compound, space group, functional, result
SrAu4Ga8Si, P4mm, r²SCAN, average Sr Bader charge 1.42 e; average Au Bader charge -1.18 e; average Ga Bader charge 0.46 e; average Si Bader charge -0.41 e
C10H10O4, P2_1/c, r²SCAN+rVV10, average C Bader charge 0.40 e; average H Bader charge 0.08 e; average O Bader charge -1.21 e
TiCu2F8, C2/m, r²SCAN+U, average Cu Bader charge 1.48 e; average Ti Bader charge 2.60 e; average F Bader charge -0.70 e
PuRbTe2, R-3m, r²SCAN+rVV10, average Rb Bader charge 0.78 e; average Pu Bader charge 1.63 e; average Te Bader charge -1.20 e
Pd4ZrHf2P4, Pm, r²SCAN, average Hf Bader charge 1.82 e; average Zr Bader charge 1.70 e; average Pd Bader charge -0.39 e; average P Bader charge -0.95 e
Ruddlesden–Popper Nb2SrLi2O7, Cmcm, r²SCAN, average Li Bader charge 0.91 e; average Sr Bader charge 1.64 e; average Nb Bader charge 2.88 e; average O Bader charge -1.31 e
PtV12Ge3, Pmmm, r²SCAN, average V Bader charge 0.54 e; average Pt Bader charge -2.31 e; average Ge Bader charge -1.40 e
Sn2BiTe4, Fdd2, r²SCAN+rVV10, average Bi Bader charge 0.78 e; average Sn Bader charge 0.74 e; average Te Bader charge -0.56 e
Al3PdY2, P6_3/mmc, r²SCAN, average Y Bader charge 1.46 e; average Pd Bader charge -2.33 e; average Al Bader charge -0.20 e
Pt12Mg3Si, P4/mmm, r²SCAN, average Mg Bader charge 1.66 e; average Pt Bader charge -0.50 e; average Si Bader charge 1.01 e
CaIrInSn, Amm2, r²SCAN, average Ca Bader charge 1.40 e; average Ir Bader charge -1.61 e; average In Bader charge 0.16 e; average Sn Bader charge 0.05 e
Cu4Ni2Sr, I4/mmm, r²SCAN, average Sr Bader charge 1.27 e; average Ni Bader charge -0.21 e; average Cu Bader charge -0.21 e
ScSe2H, Pmn2_1, r²SCAN+rVV10, average Sc Bader charge 1.81 e; average H Bader charge -0.04 e; average Se Bader charge -0.88 e
Na2Mn2VSe6, C2/m, r²SCAN, average Na Bader charge 0.86 e; average Mn Bader charge 1.21 e; average V Bader charge 1.40 e; average Se Bader charge -0.92 e
CrV2Te3Se, Cm, r²SCAN, average Cr Bader charge 1.02 e; average V Bader charge 1.18 e; average Te Bader charge -0.78 e; average Se Bader charge -1.06 e
Ga5Ba2Ge3, Ibam, r²SCAN, average Ba Bader charge 1.26 e; average Ga Bader charge -0.11 e; average Ge Bader charge -0.67 e